First-principles data

When Zr5Cu3 in P4/mmm is calculated with r²SCAN, the shear modulus is 44.7 GPa, the Young's modulus is 119 GPa, the Poisson ratio is 0.33, the density is 7.13 g/cm³, the hydrostatic bulk modulus is 116 GPa and the universal anisotropy index is 0.55.
When Mg2PdAu in P4/mmm is calculated with r²SCAN, the shear modulus is 32.9 GPa, the Young's modulus is 88.9 GPa, the Poisson ratio is 0.35, the density is 8.81 g/cm³, the hydrostatic bulk modulus is 98.4 GPa and the universal anisotropy index is 3.6.
When Y2Pd3Ag2 in C2/m is calculated with r²SCAN, the shear modulus is 36.5 GPa, the Young's modulus is 97.9 GPa, the Poisson ratio is 0.34, the density is 8.92 g/cm³, the hydrostatic bulk modulus is 102 GPa and the universal anisotropy index is 1.1.
We ran r2SCAN+rVV10 on ScNbS4 in C2/m and found that its shear modulus is 26.9 GPa, its Young's modulus is 65.5 GPa, its Poisson ratio is 0.22, its density is 3.49 g/cm³, its hydrostatic bulk modulus is 31.3 GPa and its universal anisotropy index is 4.0.
When SrLaCuSe2S in Cmcm is calculated with r2SCAN+rVV10, the shear modulus is 27.5 GPa, the Young's modulus is 70.5 GPa, the Poisson ratio is 0.28, the density is 5.36 g/cm³, the hydrostatic bulk modulus is 53.7 GPa and the universal anisotropy index is 0.92.
We ran r²SCAN on MnSc2Se2S2 in Cm and found that its shear modulus is 33.8 GPa, its Young's modulus is 85.7 GPa, its Poisson ratio is 0.27, its density is 4.03 g/cm³, its hydrostatic bulk modulus is 60.8 GPa and its universal anisotropy index is 0.39.
We ran r²SCAN on Sc3MnGa3Ge2 in P-62m and found that its shear modulus is 60.5 GPa, its Young's modulus is 150 GPa, its Poisson ratio is 0.24, its density is 5.79 g/cm³, its hydrostatic bulk modulus is 94.4 GPa and its universal anisotropy index is 0.25.
When TiIrGa in P-62m is calculated with r²SCAN, the shear modulus is 92.1 GPa, the Young's modulus is 240 GPa, the Poisson ratio is 0.30, the density is 11.4 g/cm³, the hydrostatic bulk modulus is 198 GPa and the universal anisotropy index is 0.12.
We ran r²SCAN on La2Co3Ni in R-3m and found that its shear modulus is 31.2 GPa, its Young's modulus is 83.7 GPa, its Poisson ratio is 0.34, its density is 8.45 g/cm³, its hydrostatic bulk modulus is 84.6 GPa and its universal anisotropy index is 0.53.
When Co5GaAl4 in P4/mmm is calculated with r²SCAN, the shear modulus is 129 GPa, the Young's modulus is 311 GPa, the Poisson ratio is 0.21, the density is 6.85 g/cm³, the hydrostatic bulk modulus is 176 GPa and the universal anisotropy index is 0.22.
When ZrPO4 in Cm is calculated with r²SCAN, the shear modulus is 52.7 GPa, the Young's modulus is 132 GPa, the Poisson ratio is 0.25, the density is 3.74 g/cm³, the hydrostatic bulk modulus is 79.9 GPa and the universal anisotropy index is 1.3.
When YScZnGa in F-43m is calculated with r²SCAN, the shear modulus is 46.9 GPa, the Young's modulus is 117 GPa, the Poisson ratio is 0.24, the density is 5.43 g/cm³, the hydrostatic bulk modulus is 76.2 GPa and the universal anisotropy index is 1.2.